crystal  space group  system  theory  remark  IP [eV]
CaCoF4  I4_1/a, no. 88  (001)-oriented surface, 5.5 Å thick  LDA  -  5.37
Si2CSn  Fmm2, no. 42  (100)-oriented surface, 5.5 Å thick  HISS  -  5.26
TiSn3S3Se5  Pm, no. 6  2D form, 1 layer thick  r2SCAN+D3(BJ)  doubtful  6.36
BaZn2Sb2  P-3m1, no. 164  (11-20)-oriented surface, 4.5 Å thick  optB88-vdW  -  3.74
strontium tungsten oxide  Cmc2_1, no. 36  (110)-oriented surface, 7.5 Å thick  PBEsol  -  5.83
Y4N2S2Se  C2/m, no. 12  (010)-oriented surface, 5.7 Å thick  HISS  -  4.84
Mg3BN3  P4/mmm  (110) surface, 10.9 Å film  optB88-vdW  -  3.88
HfVO4  C2/m, no. 12  (100)-oriented surface, 6.0 Å thick  HSE06  -  6.81
MgHg3Te4  R3m, no. 160  (11-20)-oriented surface, 4.6 Å thick  HSEsol  -  5.70
SrCa4O5  C2/m  (010) surface, 3.4 Å film  HSE06  -  4.50
zinc tungsten oxide  P2_1/c, no. 14  (010)-oriented surface, 11.7 Å thick  GAM  -  7.17
BeZn2STe2  P6_3mc, no. 186  (10-10)-oriented surface, 3.5 Å thick  SOGGA  -  5.10
Zr3TiS8  R-3m  sheet, 3 layers  HSE12s  -  7.00
Tl2PtCl4Br2  I4/mmm  (101) surface, 5.7 Å film  PBEsol  -  6.49
Ag2SnSe3  Cmc2_1, no. 36  (010)-oriented surface, 11.0 Å thick  r2SCAN+D3(BJ)-ATM  -  5.65
K2AuCoO4  Amm2  (010) surface, 4.4 Å film  r2SCAN  -  3.06